With HSE06 at r²SCAN's lattice, we obtain for hydrogen in an interstitial position in beta-trisilicon tetranitride (charge -1, Cs symmetry, local vibrational mode: the 3rd highest of 3, a bend or wag of H across its bonds to Si and Si) a harmonic wavenumber of 1457 cm-1.
Calculations on phosphorus at the hafnium position in m-hafnium dioxide (charge +1, C1 symmetry, local vibrational mode: the highest of 4) with HSE06 at r²SCAN's lattice (remark: its lab check passed, but had no case like this) yield a harmonic wavenumber of 1055 cm-1.
Calculations on the band of the Ge-Cl stretch of Cl bonded to Ge (one mode per cell) at the reacting site before the step H* + Cl* → HCl(g) (at the two atoms of one dimer (Si-H and Ge-Cl)) on otherwise clean Si(001)-(2×1) surface (in-plane cell area of 2.4 nm²) with rev-vdW-DF2 yield a harmonic wavenumber of 362 cm-1.
With HSE06 at r²SCAN's lattice, we obtain for a defect pair of zirconium at the silicon position and fluorine at the oxygen position in alpha-quartz silicon(IV) oxide (charge +1, C1 symmetry, local vibrational mode: the only one, mainly a stretch of Si-F, in a phonon gap) (remark: its lab check passed, but had no case like this) a harmonic wavenumber of 946 cm-1.
With DFT-r2SCAN, we obtain for a defect pair of hydrogen in an interstitial position and hafnium at the gallium position in beta-gallia (charge 0, at a 6-fold site of Ga, Cs symmetry, local vibrational mode: the 2nd highest of 3) a harmonic wavenumber of 1297 cm-1, a harmonic wavenumber (80-site cell, one k-point) of 1307 cm-1, a harmonic wavenumber (D in place of the defect's H) of 961 cm-1 and a harmonic wavenumber (¹⁸O in place of ¹⁶O at an O 2.26 Å from the defect's H) of 1293 cm-1.
With r²SCAN+rVV10, we obtain for the band of the symmetric As-H stretch of AsH2 bonded to Ge (one mode per cell) at the reacting site after the step AsH3(g) + H* → AsH2* + H2(g) (at a surface Ge atom) on Ge(111):H (in-plane cell area of 1.2 nm²) (remark: the product may have lower forms) a harmonic wavenumber of 2148 cm-1, an anharmonic wavenumber (Morse estimate) of 2070 cm-1 and a harmonic wavenumber with D in place of H of 1528 cm-1.
Calculations on interstitial C in 4H-SiC (P63mc) (4H polytype, charge -2, C1 symmetry, local vibrational mode: the 2nd highest of 2) with RPBE at r²SCAN's lattice yield a harmonic wavenumber of 1015 cm-1.